Calculated properties

Q: What does hybrid DFT (HSE06) give for interstitial H near the SiO₂/GaN interfaces on both polar faces (in a-SiO₂, 0.1 Å from the SiO₂/GaN(000-1) interface (N face, interface 2), bound to 1 N for q = +1 and 1 Si for q = -1) (remark: one site in one model; shallow levels aren't counted)?
A: The equilibrium defect charge state across the full band gap of GaN is 1 e.